First-principles data

With r²SCAN with semicore states, we obtain for an O atom (bonded to 5 Zn at 2.01 to 2.13 Å) in amorphous Ga-Zn oxide (Ga:Zn = 1:5) (defect-free, quenched sample 3) (remark: such values missed their lab check; a learned potential made the glass) a C_Q (e²qQ/h) of ¹⁷O of 2.48 MHz. Calculations on an O atom (bonded to 2 Ga and 1 Zn; 2.33 Å from the defect) at an O vacancy (charge +2; the missing O was bonded to 3 Ga; nearest metals Ga at 1.7 Å, Ga at 1.9 Å, Ga at 2.5 Å, Ga at 3.3 Å and Zn at 3.3 Å) in gallium zinc oxide (amorphous, 2 Ga per 1 Zn) with r²SCAN (remark: such values missed their lab check; a learned potential made the glass; includes a lasting rearrangement of the glass) yield a C_Q (e²qQ/h) of ¹⁷O of -4.29 MHz and an asymmetry parameter of the nuclear quadrupole interaction of 0.84. With LAK on r²SCAN geometries, we obtain for an O atom (bonded to 3 In at 2.09 to 2.25 Å) in amorphous In-Zn oxide (In:Zn = 5:1) (defect-free, quenched sample 5) (remark: such values missed their lab check; a learned potential made the glass) a C_Q (e²qQ/h) of ¹⁷O of 3.43 MHz. Calculations on an O atom (bonded to 1 In, 1 Ga and 2 Zn; 3.88 Å from the defect) at interstitial H (charge -1; as a hydroxyl; nearest metals Zn at 2.3 Å, Zn at 2.4 Å, Ga at 2.6 Å, In at 2.6 Å and In at 3.0 Å) in a-In–Ga–Zn–O with cation ratio In:Ga:Zn = 1:3:2 with HSE06 on r²SCAN geometries (remark: such values missed their lab check; a learned potential made the glass; metals trap two of the electrons, and in HSE06 such forms are almost never as stable as charge +1) yield a C_Q (e²qQ/h) of ¹⁷O of 2.38 MHz. With HSE06 on r²SCAN geometries, we obtain for an O atom (bonded to 2 In and 2 Zn; 3.80 Å from the defect) at an O vacancy (charge +2; the missing O was bonded to 3 In and 1 Zn; nearest metals In at 2.1 Å, In at 2.4 Å, In at 2.7 Å, Zn at 2.8 Å and Zn at 3.4 Å) in a-In–Ga–Zn–O with cation ratio In:Ga:Zn = 2:1:3 (remark: such values missed their lab check; a learned potential made the glass; includes a lasting rearrangement of the glass) a C_Q (e²qQ/h) of ¹⁷O of -2.76 MHz. Calculations on an O atom (bonded to 2 In and 1 Ga; 3.75 Å from the defect) at interstitial H (charge +1; as a hydroxyl; nearest metals Ga at 2.4 Å, In at 2.6 Å, Ga at 2.7 Å, In at 2.7 Å and Ga at 2.8 Å) in indium gallium oxide (amorphous, 2 In per 1 Ga) with HSE06 on r²SCAN geometries (remark: such values missed their lab check; a learned potential made the glass) yield a C_Q (e²qQ/h) of ¹⁷O of 4.98 MHz. Calculations on an O atom (bonded to 1 In and 2 Ga; to 1 In, 2 Ga and 1 Zn without the defect; 2.37 Å from the defect) at an O vacancy (charge +2; the missing O was bonded to 1 In and 2 Ga; nearest metals Ga at 2.0 Å, In at 2.0 Å, Ga at 3.0 Å, Ga at 3.1 Å and Ga at 3.5 Å) in a-In–Ga–Zn–O with cation ratio In:Ga:Zn = 2:3:1 with LAK on r²SCAN geometries (remark: such values missed their lab check; a learned potential made the glass; the sign means little, as η is near 1) yield a C_Q (e²qQ/h) of ¹⁷O of 4.68 MHz. Calculations on an O atom (bonded to 1 In and 2 Ga at 1.85 to 2.15 Å) in amorphous In-Ga oxide (In:Ga = 1:1) (defect-free, quenched sample 6) with LAK on r²SCAN geometries (remark: such values missed their lab check; a learned potential made the glass) yield a C_Q (e²qQ/h) of ¹⁷O of 4.67 MHz. Calculations on an O atom (bonded to 2 In and 2 Ga; 3.42 Å from the defect) at an O vacancy (charge +2; the missing O was bonded to 1 In, 1 Ga and 2 Zn; nearest metals Ga at 2.5 Å, In at 2.6 Å, Zn at 2.6 Å, Zn at 3.4 Å and Ga at 3.5 Å) in amorphous In-Ga-Zn oxide (In:Ga:Zn = 1:2:1) with HSE06 on r²SCAN geometries (remark: such values missed their lab check; a learned potential made the glass; the sign means little, as η is near 1) yield a C_Q (e²qQ/h) of ¹⁷O of 2.18 MHz. With LAK on r²SCAN geometries, we obtain for an O atom (bonded to 2 Ga and 1 Zn; 3.81 Å from the defect) at interstitial H (charge +1; as a hydroxyl; nearest metals Zn at 2.4 Å, Zn at 2.5 Å, Zn at 2.5 Å, Ga at 3.0 Å and Zn at 3.0 Å) in gallium zinc oxide (amorphous, 1 Ga per 1 Zn) (remark: such values missed their lab check; a learned potential made the glass) a C_Q (e²qQ/h) of ¹⁷O of 4.68 MHz. With HSE06 on r²SCAN geometries, we obtain for an O atom (bonded to 1 In and 2 Ga; 2.94 Å from the defect) at interstitial H (charge +1; as a hydroxyl; nearest metals Ga at 2.5 Å, Ga at 2.5 Å, Ga at 2.8 Å, Ga at 2.8 Å and In at 3.0 Å) in a-In–Ga–Zn–O with cation ratio In:Ga:Zn = 1:4:1 (remark: such values missed their lab check; a learned potential made the glass) a C_Q (e²qQ/h) of ¹⁷O of 4.91 MHz. With LAK on r²SCAN geometries, we obtain for an O atom (bonded to 2 In and 2 Ga; 2.83 Å from the defect) at interstitial H (charge +1; as a hydroxyl; nearest metals In at 2.5 Å, In at 2.5 Å, In at 2.7 Å, Ga at 2.7 Å and Ga at 2.7 Å) in indium gallium oxide (amorphous, 1 In per 2 Ga) (remark: such values missed their lab check; a learned potential made the glass) a C_Q (e²qQ/h) of ¹⁷O of 2.84 MHz. With LAK on r²SCAN geometries, we obtain for an O atom (bonded to 2 In and 2 Ga at 1.88 to 2.29 Å) in a-In–Ga–Zn–O with cation ratio In:Ga:Zn = 3:2:1 (defect-free, quenched sample 7) (remark: such values missed their lab check; a learned potential made the glass) a C_Q (e²qQ/h) of ¹⁷O of 3.16 MHz. Calculations on an O atom (bonded to 1 In and 3 Zn; 3.85 Å from the defect) at interstitial H (charge -1; as H on metal; nearest metals Zn at 1.6 Å, Zn at 1.7 Å, Zn at 2.8 Å, Zn at 3.1 Å and Zn at 3.2 Å) in indium zinc oxide (amorphous, 1 In per 3 Zn) with r²SCAN (remark: such values missed their lab check; a learned potential made the glass; usually not the lowest form at this charge; includes a lasting rearrangement of the glass) yield a C_Q (e²qQ/h) of ¹⁷O of 2.01 MHz and an asymmetry parameter of the nuclear quadrupole interaction of 0.88. Calculations on an O atom (neighbours In at 2.04 Å (which has 6 O), In at 2.10 Å (5 O), In at 2.10 Å (6 O); 2.81 Å from the defect) at an O vacancy holding one H (charge +1; as H on metal; the missing O was bonded to 2 In, 1 Ga and 1 Zn; nearest metals Ga at 1.7 Å, In at 2.2 Å, In at 2.3 Å, Zn at 2.7 Å and Ga at 3.2 Å) in a-In–Ga–Zn–O with cation ratio In:Ga:Zn = 3:1:1 with r²SCAN (remark: such values missed their lab check; a learned potential made the glass; includes a lasting rearrangement of the glass) yield a C_Q (e²qQ/h) of ¹⁷O of 4.49 MHz and an asymmetry parameter of the nuclear quadrupole interaction of 0.72. With LAK on r²SCAN geometries, we obtain for an O atom (bonded to 2 In and 1 Zn at 1.93 to 2.22 Å) in indium zinc oxide (amorphous, 1 In per 2 Zn) (defect-free, quenched sample 5) (remark: such values missed their lab check; a learned potential made the glass) a C_Q (e²qQ/h) of ¹⁷O of 5.20 MHz. With r²SCAN, we obtain for an O atom (bonded to 3 Ga; 2.48 Å from the defect) at an O vacancy (charge +2; the missing O was bonded to 3 Ga; nearest metals Ga at 1.9 Å, Ga at 2.4 Å, Ga at 2.7 Å, Ga at 3.0 Å and Ga at 3.2 Å) in amorphous Ga2O3 (remark: such values missed their lab check; a learned potential made the glass) a C_Q (e²qQ/h) of ¹⁷O of 6.97 MHz and an asymmetry parameter of the nuclear quadrupole interaction of 0.11. With HSE06 on r²SCAN geometries, we obtain for an O atom (bonded to 4 Zn; 2.59 Å from the defect) at an O vacancy holding one H (charge -1; as H on metal; the missing O was bonded to 4 Zn; nearest metals Zn at 1.7 Å, Zn at 1.8 Å, Zn at 1.9 Å, Zn at 2.1 Å and Zn at 3.2 Å) in indium zinc oxide (amorphous, 1 In per 5 Zn) (remark: such values missed their lab check; a learned potential made the glass; it may ionize in a larger cell; metals trap two of the electrons, and in HSE06 such forms are almost never as stable as charge +1; the sign means little, as η is near 1) a C_Q (e²qQ/h) of ¹⁷O of -2.34 MHz. With LAK on r²SCAN geometries, we obtain for an O atom (bonded to 4 In; 3.47 Å from the defect) at interstitial H (charge -1; as a hydroxyl; nearest metals In at 2.6 Å, In at 2.6 Å, In at 2.9 Å, In at 3.2 Å and In at 3.5 Å) in indium gallium oxide (amorphous, 3 In per 1 Ga) (remark: such values missed their lab check; a learned potential made the glass; metals trap two of the electrons, and in HSE06 such forms are almost never as stable as charge +1) a C_Q (e²qQ/h) of ¹⁷O of -2.10 MHz. Calculations on an O atom (bonded to 1 In and 2 Ga at 1.87 to 2.12 Å) in indium gallium oxide (amorphous, 1 In per 5 Ga) (defect-free, quenched sample 4) with LAK on r²SCAN geometries (remark: such values missed their lab check; a learned potential made the glass; the sign means little, as η is near 1) yield a C_Q (e²qQ/h) of ¹⁷O of -3.35 MHz. With HSE06 on r²SCAN geometries, we obtain for an O atom (bonded to 2 Ga and 2 Zn; to 2 Ga and 1 Zn without the defect; 2.85 Å from the defect) at an O vacancy (charge 0; the missing O was bonded to 1 Ga and 3 Zn; nearest metals Zn at 1.6 Å, Zn at 1.7 Å, Ga at 1.8 Å, Zn at 2.3 Å and Zn at 3.5 Å) in gallium zinc oxide (amorphous, 1 Ga per 2 Zn) (remark: such values missed their lab check; a learned potential made the glass) a C_Q (e²qQ/h) of ¹⁷O of 3.94 MHz. With r²SCAN, we obtain for an O atom (bonded to 3 Ga; 3.31 Å from the defect) at interstitial H (charge +1; as a hydroxyl; nearest metals Ga at 2.3 Å, Ga at 2.3 Å, Ga at 2.5 Å, Ga at 3.3 Å and Ga at 3.3 Å) in amorphous Ga-Zn oxide (Ga:Zn = 5:1) (remark: such values missed their lab check; a learned potential made the glass) a C_Q (e²qQ/h) of ¹⁷O of 4.52 MHz and an asymmetry parameter of the nuclear quadrupole interaction of 0.49. With HSE06 on r²SCAN geometries, we obtain for an O atom (bonded to 2 Ga and 1 Zn; 2.12 Å from the defect) at an O vacancy holding two H (charge +2; as one H on metal and a hydroxyl; the missing O was bonded to 2 In and 1 Zn; nearest metals In at 1.8 Å, Zn at 2.5 Å, Zn at 2.7 Å, In at 2.8 Å and Zn at 3.2 Å) in a-In–Ga–Zn–O with cation ratio In:Ga:Zn = 2:1:2 (remark: such values missed their lab check; a learned potential made the glass; the structure isn't a minimum in HSE06; includes a lasting rearrangement of the glass) a C_Q (e²qQ/h) of ¹⁷O of 4.72 MHz. With HSE06 on r²SCAN geometries, we obtain for an O atom (bonded to 4 In; 3.57 Å from the defect) at an O vacancy holding one H (charge +1; as H on metal; the missing O was bonded to 4 In; nearest metals In at 2.0 Å, In at 2.5 Å, In at 2.6 Å, In at 3.4 Å and In at 4.2 Å) in a-In–Ga–Zn–O with cation ratio In:Ga:Zn = 10:1:1 (remark: such values missed their lab check; a learned potential made the glass) a C_Q (e²qQ/h) of ¹⁷O of -1.94 MHz.